DFT results

| Formula | Space group | System | Method | Remark | Result |
|---|---|---|---|---|---|
| FeCoPt | Imm2 | (100) surface, 3.9 Å film | DFT (PBEsol) | - | mean nearest-neighbour (NN) spacing 2.404 Å; geometric slab thickness excluding atomic radii 2.650 Å; shortest interatomic contact 2.244 Å |
| Al₃Cd₉Mn₂ | C2 | - | DFT (PBEsol) | - | mean atomic volume 19 A^3/atom |
| Sc2I3 | C2/m | - | r2SCAN+D3(BJ) | - | formation energy per atom -1.4 eV atom⁻¹ |
| Rb2SrCdAs2 | P-4m2 | neutral Cd-on-Sr antisite, 24-atom cell, from the pure elements | MS1 | doubtful: it includes the strain energy of another functional's geometry | formation energy E_f 1.5 eV |